DFT results

TASK gives NaAu3TiS4 [P-43m] a mean electron mass of 0.27 m_e.
optB88-vdW predicts that K2TiBr4Cl2 [I4/mmm] (remark: doubtful) has a mean electron mass of 1.84 m_e.
r²SCAN predicts that NaLiMgS2 [P3m1] has a mean electron mass of 0.30 m_e.
r2SCAN+D3(BJ) predicts that SbAsOS2 [Cmc21, #36] has a mean electron mass of 0.51 m_e.
r²SCAN predicts that CaYAgSe3 [Cmcm, #63] has a mean electron mass of 0.82 m_e.
rVV10 predicts that SrLa2O4 [C2/m, #12] has a mean electron mass of 0.63 m_e.
r²SCAN predicts that ordered Mg0.25Cd0.25Zn0.5Te0.5S0.5 [Cm, #8] has a mean electron mass of 0.16 m_e.
LDA gives ZnAl2Te4 [I-4] (on the lattice of CdAl2Te4) (remark: doubtful) a mean electron mass of 0.18 m_e.
GGA-PBEsol gives ordered NaIn2I1.5Cl1.5 [C2, #5] a mean electron mass of 0.41 m_e.
r²SCAN predicts that Li3SeO4F [P-43m, #215] has a mean electron mass of 0.73 m_e.
GGA-PBEsol gives MgCN2 [R-3m, #166] a mean electron mass of 0.95 m_e.
SG4 gives Al3BN2P2 [Cm, #8] (remark: doubtful: the gap is so narrow that the bands may be inverted) a mean electron mass of 0.36 m_e.
LDA predicts that Rb2PoI6 [I4/m, #87] has a mean electron mass of 0.55 m_e.
r²SCAN predicts that LaTeF [P-6m2, #187] has a mean electron mass of 0.29 m_e.
GGA-PBEsol gives BaSn2O3 [Imma] a mean electron mass of 0.24 m_e.
r²SCAN gives CsLuSeTe [R3m] a mean electron mass of 0.45 m_e.
HSE gives CaGa2O4 [P21, #4] a mean electron mass of 0.38 m_e.
GGA-PBEsol predicts that CaCdZnO3 [P21/m, #11] has a mean electron mass of 0.23 m_e.
GGA-PBEsol gives Ba4Sr2Te5S [Cm] (remark: doubtful) a mean electron mass of 0.36 m_e.
r²SCAN gives Ca2Sc2O5 [C2/m, #12] a mean electron mass of 0.87 m_e.
LDA gives ordered TiNiGe0.5Si0.5 [R3m, #160] a mean electron mass of 0.86 m_e.
GGA-PBEsol predicts that ordered BeCd0.5Zn0.5SeS [C2, #5] has a mean electron mass of 0.21 m_e.
TASK gives Si5GeSn4 [I-4m2] a mean electron mass of 0.18 m_e.
r2SCAN+D3(BJ) gives Ba4MgS5 [R-3m, #166] a mean electron mass of 0.48 m_e.
GGA-PBEsol gives SnSiGe3O9 [C2] (remark: doubtful) a mean electron mass of 1.26 m_e.
HSE predicts that Ga5As4Sb [R3m] has a mean electron mass of 0.05 m_e.
r2SCAN-L predicts that Sr2Ca2As2S [I4/mmm, #139] has a mean electron mass of 0.35 m_e.
PBEsol+D3 gives BeZnTeSe [Cc] (remark: doubtful) a mean electron mass of 0.15 m_e.
mBJ predicts that Na2TaBiO6 [R3, #146] has a mean electron mass of 0.44 m_e.
r2SCAN+SOC predicts that KAgAcScSe4 [P2/m, #10] (remark: doubtful) has a mean electron mass of 0.60 m_e.
r²SCAN gives CdPb4Te5 [I4/mmm, #139] a mean electron mass of 0.17 m_e.
GGA-PBEsol predicts that BaNb2F6 [P-31m, #162] (remark: doubtful: the gap is so narrow that the bands may be inverted) has a mean electron mass of 0.15 m_e.